Computed values

| Compound | Symmetry | System | Theory | Calculated minimum vertical band gap [eV] |
|---|---|---|---|---|
| GeSb$_{2}$Se$_{4}$ | #166 | at 1 GPa | hybrid DFT (HSE06) | 0.275 |
| PbF$_{4}$ | #141 | - | r2SCAN0 | 4.655 |